{"compound": "PtAs", "space_group": "P6₃/mmc, #194", "system": "(112̄0) surface plane, 7.8 Å thick film", "method": "PBEsol", "remark": "doubtful", "electronic density of states near the Fermi level (within about 0.4 eV) [states/eV per atom]": 0.374}
{"compound": "TiZrHfN₃", "space_group": "C2, #5", "method": "PBEsol", "electronic density of states near the Fermi level (within about 0.4 eV) [states/eV per atom]": 0.390}
{"compound": "Mg7Li", "space_group": "P-6m2", "system": "Ag substituting for Mg (site 2 of 3), 1 in 21", "method": "PBEsol", "electronic density of states near the Fermi level (within about 0.4 eV) [states/eV per atom]": 0.382}
{"compound": "VTi₅N₆", "space_group": "C2/m, #12", "method": "r2SCAN", "electronic density of states near the Fermi level (within about 0.4 eV) [states/eV per atom]": 0.463}
{"compound": "In3NAs2", "space_group": "P3m1", "system": "C substituting for N, 1 in 4", "method": "revTPSS", "electronic density of states near the Fermi level (within about 0.4 eV) [states/eV per atom]": 0.153}
{"compound": "epsilon-Fe2N-type ditungsten carbide", "method": "SCAN", "electronic density of states near the Fermi level (within about 0.4 eV) [states/eV per atom]": 0.536}
{"compound": "PbMg₅", "space_group": "R32, #155", "system": "neutral Pb monovacancy (VPb), 24 atoms per supercell", "method": "LDA (VWN)", "remark": "doubtful", "electronic density of states near the Fermi level (within about 0.4 eV) [states/eV per atom]": 0.453}
{"compound": "IrMo", "space_group": "P6̄m2, #187", "method": "PBE", "electronic density of states near the Fermi level (within about 0.4 eV) [states/eV per atom]": 0.744}